Simulation summary

r²SCAN+D3(BJ) predicts that Cl2 F6 Ru1 (space group R-3, #148) (remark: doubtful) has a unit-cell edge length a of 7.393 Å, a length of lattice vector c of 9.124 Å and a ⟨d$_{NN}$⟩ (Ru site, 6-fold coordination) of 1.859 Å.
r²SCAN predicts that Nb2Mo2CN3 (space group P3m1) (at 6 GPa) has a unit-cell edge length a of 2.903 Å, a length of lattice vector c of 11.45 Å, a theoretical density of 8.582 g cm⁻³, a mean nearest-neighbour distance of 2.170 Å, a shortest C–neighbor distance in the first coordination shell of 2.209 Å and a longest C bond length in the first coordination shell of 2.214 Å.
PBEsol predicts that Fe$_3$Ta$_2$Zr (space group P4/mmm, No. 123) (ε$_{biax}$ = +1.2% in the (001) plane) has a unit-cell edge length a of 3.078 Å, a length of lattice vector c of 9.197 Å, a theoretical density of 11.83 g cm⁻³, a mean nearest-neighbour distance of 2.628 Å, a shortest Fe–neighbor distance in the first coordination shell of 2.591 Å and a longest Fe bond length in the first coordination shell of 3.078 Å.
r²SCAN+D3(BJ) gives As$_2$SSe$_2$ (space group C2/m, No. 12) a unit-cell edge length a of 13.68 Å, a cell length b of 3.669 Å, a length of lattice vector c of 9.422 Å, a theoretical density of 4.801 g cm⁻³, a mean nearest-neighbour distance of 2.394 Å and a conventional-cell β of 95.97 degrees.
r²SCAN predicts that AuScTe$_2$ (space group R-3m, No. 166) has a unit-cell edge length a of 4.221 Å, a length of lattice vector c of 20.55 Å, a theoretical density of 7.812 g cm⁻³ and a mean nearest-neighbour distance of 2.973 Å.
HSE06+D3 predicts that C$_{10}$H$_9$ClN$_2$O (space group P-1, No. 2) has a unit-cell edge length a of 5.782 Å, a cell length b of 7.550 Å, a length of lattice vector c of 11.31 Å, a theoretical density of 1.506 g cm⁻³ and a mean nearest-neighbour distance of 1.173 Å.
r²SCAN+D3(BJ) predicts that HfSnS4 (space group C2/m) has a unit-cell edge length a of 12.09 Å, a cell length b of 3.631 Å, a length of lattice vector c of 6.365 Å, a theoretical density of 5.124 g cm⁻³, a mean nearest-neighbour distance of 2.541 Å and a conventional-cell β of 99.15 degrees.
r²SCAN gives SnAu$_2$SrSe$_4$ (space group I222, No. 23) a unit-cell edge length a of 6.814 Å, a cell length b of 7.924 Å, a length of lattice vector c of 8.524 Å, a theoretical density of 6.611 g cm⁻³, a mean nearest-neighbour distance of 2.550 Å and a shortest Sr–neighbor distance in the first coordination shell of 3.188 Å.
r²SCAN predicts that Ca2NiN2 (space group C2/m) has a unit-cell edge length a of 10.71 Å, a cell length b of 4.916 Å, a length of lattice vector c of 6.788 Å, a theoretical density of 3.687 g cm⁻³, a mean nearest-neighbour distance of 2.043 Å and a conventional-cell β of 122.7 degrees.
rev-vdW-DF2 predicts that Pt$_3$TaSe$_6$Te$_2$ (space group P3m1, No. 156) has a unit-cell edge length a of 3.775 Å, a length of lattice vector c of 22.05 Å, a theoretical density of 9.126 g cm⁻³ and a mean nearest-neighbour distance of 2.600 Å.
r²SCAN predicts that Cd$_3$SbI$_3$ (space group Pm, No. 6) has a unit-cell edge length a of 7.667 Å, a cell length b of 4.765 Å, a length of lattice vector c of 7.975 Å, a theoretical density of 4.788 g cm⁻³, a mean nearest-neighbour distance of 2.813 Å and a conventional-cell β of 91.52 degrees.
r²SCAN gives CoPt6Ni5 (space group Immm) a unit-cell edge length a of 3.829 Å, a cell length b of 7.191 Å, a length of lattice vector c of 11.50 Å, a theoretical density of 15.97 g cm⁻³ and a mean nearest-neighbour distance of 2.618 Å.